Compound & Symmetry & Theory & Remark & ΔH_mix relative to Ni3Sn (Pm-3m) and Cu3Sn (Pm-3m) [meV atom⁻¹] \\
\hline
CuNi2Sn intermetallic & P4/mmm & MS2 & doubtful: it includes the strain energy of another functional's geometry & -11.38 \\
Cu3Ni3Sn2 & Fmmm & MS2 & doubtful: it includes the strain energy of another functional's geometry & -2.115 \\